DFT results

Pb adatom on free-standing graphene with a F-passivated six-atom pore (one ring missing), one F on each of the 6 rim atoms, where it lands
functional: r2SCAN+rVV10
remark: this method missed its lab check
atom-to-midplane distance of the sheet: 2.02 angstrom